Computed values

amorphous SiO2 surface at a coverage of 4.1 Si-CH3 groups per nm², Cl atom (bonded to Si of the surface) of reacted Cl2 (split into CH3Cl (with CH3 from the slab, with no bond to the surface) and Cl (on Si)), adsorption density 0.69 nm⁻² by HSE06 ΔSCF on r2SCAN+rVV10 geometries (remark: its lab check passed, but had no case like this; one small patch, and a learned potential made the glass; other products may be lower) → chlorine 2p3/2 ionisation energy referred to the adsorbate-free surface's vacuum level after calibration against a single measured line 205.42 eV
bare (100)-oriented silicon surface with asymmetric dimers in a primitive (2×2) pattern, Cl atom (bonded to Si; Cl-Si 2.26 Å) of intact adsorbed Si2Cl6, adsorption density 0.85 nm⁻² by r2SCAN ΔSCF on r2SCAN+rVV10 geometries (remark: its lab check passed, but had no case like this; at best metastable, as a reacted form is lower) → chlorine 2p3/2 ionisation energy referred to the adsorbate-free surface's vacuum level after calibration against a single measured line 203.14 eV
pristine surface of amorphous InGaZnO4, Cl atom (bonded to Al) of intact adsorbed AlCl3, adsorption density 0.86 nm⁻² by PBEsol ΔSCF on r2SCAN+rVV10 geometries (remark: its lab check passed, but had no case like this; one small patch, and a learned potential made the glass) → chlorine 2p3/2 ionisation energy referred to the adsorbate-free surface's vacuum level after calibration against a single measured line 204.28 eV
Mo(110) surface with a 1/2 ML (2×1) oxygen overlayer in threefold sites, Cl atom (in Cl4Ta; bonded to Ta; one of 2 alike) of reacted TaCl5 (split into Cl4Ta (on Mo and O) and Cl (on Mo)), adsorption density 0.89 nm⁻² by r2SCAN ΔSCF on r2SCAN+rVV10 geometries (remark: its lab check passed, but had no case like this; other products may be lower) → Cl 2p3/2 BE (vs. EF, one-point calibration to experiment) 198.40 eV
Rh(111) (clean surface), Cl atom (bonded to 3 Rh of the surface) of the adsorbed product of the step TiCl4 → TiCl3* + Cl*, adsorption density 1.01 nm⁻² by RPBE ΔSCF on r2SCAN+rVV10 geometries (remark: its lab check passed, but had no case like this; the product may have lower forms) → Cl 2p3/2 BE (vs. EF, one-point calibration to experiment) 198.61 eV
Ru(0001)-(2×2) with 0.25 ML of O in hcp sites, Cl atom (bonded to 3 Ru of the surface) of reacted MoCl5 (split into Cl4Mo (on Ru) and Cl (on Ru)), adsorption density 0.99 nm⁻² by r2SCAN ΔSCF on r2SCAN+rVV10 geometries (remark: its lab check passed, but had no case like this; other products may be lower) → Cl 2p3/2 BE (vs. EF, one-point calibration to experiment) 198.35 eV
clean C54-TiSi2(001) slab, Cl atom (bonded to Si; Cl-Si 2.09 Å) of intact adsorbed Si2Cl6, adsorption density 0.64 nm⁻² by PBEsol ΔSCF on r2SCAN+rVV10 geometries (remark: its lab check passed, but had no case like this; the thin slab distorts; the surface is metastable, as it has a lower form; partly dissociated, with a bond stretched by over 18%; at best metastable, as a reacted form is lower; a bond of the surface opens) → Cl 2p3/2 BE (vs. EF, one-point calibration to experiment) 199.05 eV
Cu(111) (clean surface), Cl atom (in Cl3MoO; bonded to Mo, and to Cu of the surface) of reacted MoOCl4 (split into Cl3MoO (on Cu) and Cl (on Cu)), adsorption density 1.14 nm⁻² by r2SCAN ΔSCF on r2SCAN+rVV10 geometries (remark: its lab check passed, but had no case like this; other products may be lower) → Cl 2p3/2 BE (vs. EF, one-point calibration to experiment) 198.32 eV
a-Al2O3 with F coverage of 7.2 nm⁻², Cl atom (bonded to Ti, and to Al of the surface; Cl-Ti 2.37 Å, Cl-surface Al 2.51 Å) of intact adsorbed TiCl4, adsorption density 0.90 nm⁻² by HSE06 ΔSCF on r2SCAN+rVV10 geometries (remark: its lab check passed, but had no case like this; one small patch, and a learned potential made the glass; the surface is metastable, as it has a lower form; partly dissociated, with a bond stretched by over 18%; a bond of the surface opens) → chlorine 2p3/2 ionisation energy referred to the adsorbate-free surface's vacuum level after calibration against a single measured line 205.15 eV
bare (001) surface of monoclinic HfO2, Cl atom (in Cl3Ti; bonded to Ti, and to 2 Hf of the surface) of reacted TiCl4 (split into Cl3Ti (on Hf and O) and Cl (on Hf)), adsorption density 0.95 nm⁻² by HSE06 ΔSCF on r2SCAN+rVV10 geometries (remark: its lab check passed, but had no case like this; the surface is metastable, as it has a lower form; other products may be lower) → chlorine 2p3/2 ionisation energy referred to the adsorbate-free surface's vacuum level after calibration against a single measured line 205.56 eV
(0001) face of beta-Si3N4 bearing 6.0 OH and 6.0 NH species per square nanometre, Cl atom (bonded to Hf; accepting an H bond from N, accepting an H bond from O; one of 4 alike) of intact adsorbed HfCl4, adsorption density 0.67 nm⁻² by r2SCAN ΔSCF on r2SCAN+rVV10 geometries (remark: its lab check passed, but had no case like this; the surface is metastable, as it has a lower form; a bond of the surface opens) → chlorine 2p3/2 ionisation energy referred to the adsorbate-free surface's vacuum level after calibration against a single measured line 204.39 eV
bare W(110), Cl atom (in Cl3Mo; bonded to Mo, and to 3 W of the surface) of the adsorbed product of the step MoCl4* → MoCl3* + Cl* (earlier: MoCl5 dissociates at its bond to Cl), coverage 0.88 per nm² by PBEsol ΔSCF on r2SCAN+rVV10 geometries (remark: its lab check passed, but had no case like this; the product may have lower forms) → Cl 2p3/2 BE (vs. EF, one-point calibration to experiment) 199.92 eV
Co(0001) (clean surface), Cl atom (in Cl4Mo; bonded to Mo, and to 3 Co of the surface) of reacted MoCl5 (split into Cl4Mo (on Co) and Cl (on Co)), adsorption density 1.19 nm⁻² by PBEsol ΔSCF on r2SCAN+rVV10 geometries (remark: its lab check passed, but had no case like this; other products may be lower) → Cl 2p3/2 BE (vs. EF, one-point calibration to experiment) 199.03 eV
bare (10-10) face of AlN, Cl atom (in ClMoO2; bonded to Mo, and to Al of the surface) of reacted MoO2Cl2 (split into ClMoO2 (on Al and N) and Cl (on Al)), adsorption density 1.08 nm⁻² by HSE06 ΔSCF on r2SCAN+rVV10 geometries (remark: its lab check passed, but had no case like this; other products may be lower) → chlorine 2p3/2 ionisation energy referred to the adsorbate-free surface's vacuum level after calibration against a single measured line 203.59 eV
clean h-La2O3(0001) surface, Cl atom (in Cl3Hf; bonded to Hf) of the adsorbed product of the step HfCl4 → HfCl3* + Cl*, adsorption density 0.83 nm⁻² by r2SCAN ΔSCF on r2SCAN+rVV10 geometries (remark: its lab check passed, but had no case like this; the product may have lower forms; a little less sure, as it converged slowly) → chlorine 2p3/2 ionisation energy referred to the adsorbate-free surface's vacuum level after calibration against a single measured line 202.72 eV
bare (110) face of RuAl, Cl atom (bonded to Nb, and to Ru of the surface; one of 4 alike) of intact adsorbed NbCl5, adsorption density 1.00 nm⁻² by RPBE ΔSCF on r2SCAN+rVV10 geometries (remark: its lab check passed, but had no case like this; at best metastable, as a reacted form is lower) → Cl 2p3/2 BE (vs. EF, one-point calibration to experiment) 198.60 eV